Computed values

Crystal, Case, Theory, Remark, Result
"breaking of the Hf-O bond in a cluster model of HfO2, Hf(OH)3-OHf(OH)3, on reaction with H2SO4 in the aqueous phase", "1 M pre-complexed etchant, +3 explicit H2O, new metal-ligand bond forms first", r2SCAN-D4/SMD//B3LYP-D4, "this method missed its lab check; the change with temperature is unreliable; the metal has fewer neighbors than in many solids, so may react far more easily than its film; the metal may hold too few waters; ωB97M-V's barriers on metals are below measured ones; forms with a further bridge, which can be much lower, were left out", log10 of the per-bond transition state theory rate in s⁻¹ at 80 °C with 1 M preformed etchant complex 5.1; log10 of the per-bond transition state theory rate in s⁻¹ at 160 °C with 1 M preformed etchant complex 6.6
aqueous cleavage of the Si-F bond of Si(OSiH3)3-F (a cluster model of fluorinated SiO2) by water (helped by NH4⁺), "microsolvated by 3 extra waters, 1 mol/L etchant, associative route", LC-ωPBE-D3(BJ)/SMD//B3LYP-D4, this method missed its lab check; the change with temperature is unreliable, base-10 logarithm of the per-bond Eyring rate in s⁻¹ at 80 °C and an etchant concentration of 1 mol L⁻¹ -0.8